Simulation summary

MnCrS4 [P2/m, #10] | r²SCAN+rVV10 | imaginary part of the interband dielectric function at 3 eV: 11 | imaginary part of the interband dielectric function at 5 eV: 7.0
C4H5N [Pnma] | r²SCAN+rVV10 | volume: 8.9 Å³/atom
ZrIrP [Pnma] | DFT (r2SCAN) | real part of the dielectric constant at a wavelength of 633 nm: 12 | optical dielectric constant (imaginary part, 633 nm): 28
Ag2BiCl6 [P42/mnm] | r²SCAN+rVV10 | g(EF): 0.47 per eV per atom
K5AmMo4O16 [P2/m, #10] | DFT (r2SCAN) | E_VBM − E_VBM(opposite spin): 2.02 eV | CBM offset between the two spin channels: 1.66 eV
Zr2Fe15Al2 [R-3m, #166] | DFT (r2SCAN) | Drude plasma energy ħΩ_p: 3.03 eV | square root of the mean-square Fermi velocity: 2.71 ×10⁵ m/s | interconnect figure of merit ρλ: 18.4 ×10⁻¹⁶ Ω m² | minimum unscreened plasma frequency: 2.78 eV | Drude plasma energy (maximum over directions): 3.49 eV | electrical resistivity times electron mean free path (ρ·λ) for transport along the best axis: 15.5 ×10⁻¹⁶ Ω m²
ZrPdGe [Pnma, #62] | DFT (r2SCAN) | 4p orbital population per Ge atom (occupied states): 3.1 | Ge 4p-band center vs. EF (occupied states): -3.31 eV
C10H23NOZn [P-1] | r²SCAN+rVV10 | elastic constant C44: 3.2 GPa | elastic constant C55: 4.2 GPa | elastic constant C66: 6.1 GPa | elastic constant C14: -0.1 GPa | elastic constant C15: -1.1 GPa | elastic constant C16: -2.6 GPa
Ni19Ge12 [C2] | DFT (r2SCAN) | g(EF): 0.57 per eV per atom
Mo3N2 [R-3m, #166] | DFT (r2SCAN) | partial DOS of Mo 4d states at EF per eV and Mo atom: 0.75 | partial DOS of N 2p states at EF per eV and N atom: 0.11
Ca2Zn3 [Immm, #71] | DFT (r2SCAN) | 3d orbital population per Zn atom (occupied states): 10 | Zn 3d-band center vs. EF (occupied states): -7.31 eV
HfPd5 [C2/m, #12] | DFT (r2SCAN) | absorption cross section per unit volume of a small sphere in water from 400 to 700 nm: 12 μm²/μm³ | absorption cross section per unit volume of a small sphere in water from 700 to 1350 nm: 4.6 μm²/μm³
Na5PoO6 [C2/m, #12] | DFT (r2SCAN) | dNN(Po–O): 2.06 angstrom | dNN(Na–O): 2.32 angstrom
AuSn3Sb2 [Immm, #71] | r²SCAN+rVV10 | real part of the dielectric constant at a wavelength of 633 nm: -31 | optical dielectric constant (imaginary part, 633 nm): 24
TlInO3 [R-3, #148] | DFT (r2SCAN) | 6s orbital population per Tl atom (occupied states): 0.8 | occupied Tl 6s band center relative to the valence band maximum: -4.94 eV | 6p orbital population per Tl atom (occupied states): 0.7 | occupied Tl 6p band center relative to the valence band maximum: -2.56 eV | 5s orbital population per In atom (occupied states): 0.5 | occupied In 5s band center relative to the valence band maximum: -4.24 eV
Zr2TiNi2Pd2As4 [Pm, #6] | DFT (r2SCAN) | elastic constant C46: -0.8 GPa
CsEuAsS3 [P21/c, #14] | r²SCAN+rVV10 | elastic constant C46: 0.5 GPa
AgZnAl2 [R3m, #160] | DFT (r2SCAN) | avg. Bader charge (Ag): -0.47 e | avg. Bader charge (Zn): -0.22 e | avg. Bader charge (Al): 0.35 e
VMnGe [Pnma] | DFT (r2SCAN) | ρ × λ (worst axis): 49.6 ×10⁻¹⁶ Ω m² | transport spin polarisation: -66 %
Sr10Nb5O14N5 [C2/m, #12] | DFT (r2SCAN) | 4d orbital population per Nb atom (occupied states): 2.8 | Nb 4d-band center vs. EF (occupied states): -5.49 eV | 2p orbital population per O atom (occupied states): 5.1 | O 2p-band center vs. EF (occupied states): -5.04 eV | 2p orbital population per N atom (occupied states): 4.3 | N 2p-band center vs. EF (occupied states): -3.46 eV
SrRhTeO6 [P-31c, #163] | DFT (r2SCAN) | bulk modulus divided by modulus of rigidity: 2.23 | vl: 5.55 km/s | S-wave velocity VS: 2.94 km/s | average sound velocity: 3.29 km/s | Debye temperature θD: 405 K | κL,min: 1.1 W/mK
Sc3MoAl8 [R3m, #160] | DFT (r2SCAN) | ρ × λ (worst axis): 94.6 ×10⁻¹⁶ Ω m²
Ba2MgV2Si4O14 [P1] | r²SCAN+U | Weiss constant θ: 172 K
Mo6Cr7 [R-3m, #166] | DFT (r2SCAN) | bare conduction-electron plasma energy Ep: 3.18 eV | minimum Drude plasma frequency over polarization directions: 3.03 eV | energy of the lowest plasmon mode: 10.81 eV | solar absorptivity of the opaque material: 35 % | visible light transmittance of a 10 nm film: 12 % | hyperbolic bandwidth: 0.00 eV